Calculations on Mn$_{\mathrm{Sn}}$ in 4H-tin(IV) sulfide (1 out of 18) with PBEsol (remark: doubtful: it includes the strain energy of another functional's geometry) yield a substitution energy E$_{sub}$ of -0.39 eV. Calculations on Cl$_{\mathrm{Se}}$ (site 1 of 2) in triclinic Pb$_7$S$_2$Se$_3$Te$_2$ (P$\bar{1}$, triclinic) (1 out of 6) with r²SCAN+rVV10 yield a substitution energy E$_{sub}$ of -0.24 eV. Calculations on Si$_{\mathrm{Sb}}$ in tetragonal Bi$_2$Sr$_4$Sb (I$\bar{4}$2d, tetragonal) (1 out of 4) with rev-vdW-DF2 (remark: doubtful: it includes the strain energy of another functional's geometry) yield a substitution energy E$_{sub}$ of 2.35 eV. Calculations on S$_{\mathrm{Te}}$ in monoclinic CuSc$_4$Te (P2$_1$/m, monoclinic) (1 out of 4) with PET-OMAD-S (machine-learned potential) yield a substitution energy E$_{sub}$ of -0.77 eV. With optB88-vdW, we obtain for Ga$_{\mathrm{Al}}$ in tetragonal Al$_2$YLa (P4/mmm, tetragonal) (1 out of 16) (remark: doubtful: it includes the strain energy of another functional's geometry) a substitution energy E$_{sub}$ of -0.32 eV. With SevenNet-0 (machine-learned potential), we obtain for In$_{\mathrm{Ti}}$ (site 2 of 2) in rhombohedral Ti$_3$La$_4$O$_{12}$ (R$\bar{3}$, rhombohedral) (1 out of 6) a substitution energy E$_{sub}$ of 6.18 eV. With r²SCAN+rVV10, we obtain for In$_{\mathrm{Cd}}$ (next to 4 Te) in rhombohedral Cd$_2$Mg$_2$SeTe$_3$ (R3m, rhombohedral) (1 out of 8) (remark: doubtful: it includes the strain energy of another functional's geometry) a substitution energy E$_{sub}$ of 1.02 eV. Calculations on Zr$_{\mathrm{Fe}}$ (site 1 of 2) in orthorhombic Fe$_3$O$_4$ (ferrosoferric oxide) (Amm2, orthorhombic) (1 out of 18) with r2SCAN (remark: doubtful) yield a substitution energy E$_{sub}$ of -5.95 eV. With PBEsol, we obtain for Zn substituting for Si in NaAlSi (P4/nmm) (1 in 8) a substitution energy E$_{sub}$ of 0.80 eV. With optB86b-vdW, we obtain for Sb substituting for Zn (site 1 of 2) in Sn3ZnO4 (Amm2) (1 in 4) (remark: doubtful: it includes the strain energy of another functional's geometry) a substitution energy E$_{sub}$ of 0.30 eV. With PBEsol, we obtain for Al$_{\mathrm{Pt}}$ in hexagonal PtLaAs (P6$_3$/mmc, hexagonal) (1 out of 8) a substitution energy E$_{sub}$ of 1.82 eV. Calculations on As$_{\mathrm{N}}$ in cubic Sn$_2$La$_6$NO (Fm$\bar{3}$m, cubic) (1 out of 4) with mBEEF (remark: doubtful: it includes the strain energy of another functional's geometry) yield a substitution energy E$_{sub}$ of 2.34 eV. Calculations on Sb$_{\mathrm{Ta}}$ in tetragonal WTaN (P4/nmm, tetragonal) (1 out of 8) with PBEsol yield a substitution energy E$_{sub}$ of 5.11 eV. With HSE06, we obtain for Ga$_{\mathrm{Si}}$ (site 2 of 3) in orthorhombic BaSi$_6$ (Cmcm, orthorhombic) (1 out of 36) a substitution energy E$_{sub}$ of -0.50 eV. Calculations on Bi$_{\mathrm{Sn}}$ in cubic SnTi$_3$ (Pm$\bar{3}$m, cubic) (1 out of 8) with HSE06 yield a substitution energy E$_{sub}$ of 0.66 eV. With vdW-DF, we obtain for Mo substituting for Te in InSiTe3 (P-31m) (1 in 18) (remark: doubtful: it includes the strain energy of another functional's geometry) a substitution energy E$_{sub}$ of 3.31 eV. With rev-vdW-DF2, we obtain for Te$_{\mathrm{Cd}}$ in tetragonal CdIn$_2$O$_4$ (cadmium indate) (I4$_1$/amd, tetragonal) (1 out of 4) (remark: doubtful: it includes the strain energy of another functional's geometry) a substitution energy E$_{sub}$ of 2.59 eV. Calculations on Mn$_{\mathrm{Cr}}$ in trigonal Al$_2$CrZr$_3$C$_2$ (P3m1, trigonal) (1 out of 4) with PBEsol yield a substitution energy E$_{sub}$ of -0.05 eV. With r2SCAN, we obtain for Ga$_{\mathrm{Zn}}$ (4-fold site) in orthorhombic Zn$_2$Au$_2$Sr (Cmme, orthorhombic) (1 out of 12) (remark: doubtful: it includes the strain energy of another functional's geometry) a substitution energy E$_{sub}$ of -0.21 eV. Calculations on Ga$_{\mathrm{Si}}$ (4-fold site) in orthorhombic Ce$_2$Si$_7$ (Cmmm, orthorhombic) (1 out of 28) with r2SCAN yield a substitution energy E$_{sub}$ of 0.02 eV. With r²SCAN+D3(BJ), we obtain for P$_{\mathrm{Te}}$ (site 2 of 3) in 1T'-tantalum ditelluride (1 out of 18) (remark: doubtful: the cells may differ in a second way, such as a distortion that only some of them made, so their differences needn't come from the stated change) a substitution energy E$_{sub}$ of 0.38 eV. With MS-B86bl, we obtain for Hg$_{\mathrm{Al}}$ (site 1 of 3) in hexagonal Al$_5$W (P6$_3$22, hexagonal) (1 out of 30) (remark: doubtful: it includes the strain energy of another functional's geometry) a substitution energy E$_{sub}$ of 1.52 eV. Calculations on As substituting for Sc in rock-salt ScS (Fm-3m) (1 in 16) with r2SCAN yield a substitution energy E$_{sub}$ of 6.64 eV. Calculations on Hg$_{\mathrm{Ga}}$ (site 2 of 3) in monoclinic Ga$_6$Fe$_6$Sc (C2/m, monoclinic) (1 out of 12) with r²SCAN+rVV10 (remark: doubtful: it includes the strain energy of another functional's geometry) yield a substitution energy E$_{sub}$ of 1.42 eV.